Computed values

We ran rev-vdW-DF2//r²SCAN+rVV10 on the etch reaction GaF3(s) + 3 H2(g) → GaH3(g) + 3 HF(g) of GaF3 in its bulk form (R-3c) (remark: only r2SCAN+rVV10 has a lab check's verdict) and found that its overall reaction energy per atom removed is 4.06 eV.
We ran RPBE//r²SCAN+rVV10 on the etch reaction LiF(s) + THF(g) → LiF(THF)(g) of LiF in its bulk form (Fm-3m) (remark: only r2SCAN+rVV10 has a lab check's verdict) and found that its overall reaction energy per atom removed is 1.61 eV.
When the etch reaction FeF3(s) + Hhfac(g) → FeF2(hfac)(g) + HF(g) of bulk FeF3 (R-3c) is calculated with RPBE//r²SCAN+rVV10 (remark: only r2SCAN+rVV10 has a lab check's verdict), the overall reaction energy per atom removed is 0.72 eV.
When the etch reaction SnF4(s) + 3 Hdmae(g) → SnF(dmae)3(g) + 3 HF(g) (dmae = 2-dimethylaminoethoxide) of SnF4 in its bulk form (I4/mmm) is calculated with rev-vdW-DF2//r²SCAN+rVV10 (remark: only r2SCAN+rVV10 has a lab check's verdict), the overall reaction energy per atom removed is 0.81 eV.
We ran r²SCAN+rVV10 on the reaction Al* + 3 F* + 3 CF3COOH(g) → Al vacancy + Al(CF3COO)3(g) + 3 HF(g) at a top Al atom (originally bonded to 6 F) on α-AlF3(01-12) at its sixfold site (1.92 nm² cell) (remark: this method missed its lab check on which materials etch) and found that its overall reaction energy per atom removed is 5.68 eV.
When the reaction Ca* + 2 F* + 2 HNMe2(g) → Ca vacancy + Ca(NMe2)2(g) + 2 HF(g) at a top Ca atom (originally bonded to 7 F) on CaF2(111) surface (periodic surface cell, 1.52 nm² in area) is calculated with r²SCAN+rVV10 (remark: this method missed its lab check on which materials etch), the overall reaction energy per atom removed is 9.89 eV.